{"formula": "CsCo2O4", "sg": "I-4", "xc": "r2SCAN+U", "calculated band gap [eV]": 1.29}
{"formula": "ZrOs2IrBe2", "sg": "Cmmm", "xc": "r²SCAN", "calculated band gap [eV]": 0.00}
{"formula": "ScCu2Si2", "sg": "I4/mmm", "xc": "r²SCAN", "calculated band gap [eV]": 0.00}
{"formula": "Eu2AlS3Br", "sg": "P21", "xc": "r2SCAN+rVV10", "calculated band gap [eV]": 0.11}
{"formula": "BPSe3", "sg": "P213", "xc": "HSE", "calculated band gap [eV]": 2.98}
{"formula": "Na2O", "sg": "P-62m", "xc": "HSE", "calculated band gap [eV]": 3.30}
{"formula": "Zr9Be8Si4Te3", "sg": "P-62m", "xc": "r²SCAN", "calculated band gap [eV]": 0.00}
{"formula": "YIr4B4", "sg": "P42/nmc", "case": "NSP calculation", "xc": "r²SCAN", "calculated band gap [eV]": 0.00}
{"formula": "KSc(SO4)2", "sg": "P-3", "xc": "r²SCAN", "calculated band gap [eV]": 5.24}
{"formula": "CsRb2Au3Bi2", "sg": "R3m", "xc": "r2SCAN+rVV10", "calculated band gap [eV]": 1.15}
{"formula": "K2Sr2Mo3O12", "sg": "P1", "case": "no spin", "xc": "r²SCAN", "calculated band gap [eV]": 4.48}
{"formula": "YAl2Si2", "sg": "P-3m1", "xc": "GGA-PBE", "calculated band gap [eV]": 0.00, "observed": "band gap = 0 eV (CaAl2Si2 type, a metal, no gap)"}
{"formula": "BaAu2Se2", "sg": "I41/amd", "xc": "HSE", "calculated band gap [eV]": 2.23}
{"formula": "LaYIr3Pt", "sg": "R-3m", "xc": "r²SCAN", "calculated band gap [eV]": 0.00}
{"formula": "BaAu2GeSe4", "sg": "I222", "xc": "HSE", "calculated band gap [eV]": 1.04}
{"formula": "MgMn4Se5", "sg": "P63/mmc", "xc": "r2SCAN+rVV10", "calculated band gap [eV]": 1.24}
{"formula": "BaAgAs", "sg": "P-6m2", "xc": "HSE", "calculated band gap [eV]": 0.28}
{"formula": "ZrNF", "sg": "R-3m", "xc": "HSE", "calculated band gap [eV]": 3.19}
{"formula": "RbAs", "sg": "P212121", "xc": "HSE", "calculated band gap [eV]": 1.29}
{"formula": "Cs2AuBr", "sg": "Fm-3m", "xc": "r2SCAN+rVV10", "calculated band gap [eV]": 3.43}
{"formula": "Na2CdO2", "sg": "Cc", "xc": "HSE", "calculated band gap [eV]": 2.16}
{"formula": "Si2(CN2)N2", "sg": "Aea2", "xc": "DD-r2SCANH", "calculated band gap [eV]": 7.23}
{"formula": "NaAlF4", "sg": "Cmcm", "xc": "r2SCAN+rVV10", "calculated band gap [eV]": 7.67}
{"formula": "ScCr2", "sg": "I4122", "xc": "r²SCAN", "calculated band gap [eV]": 0.00}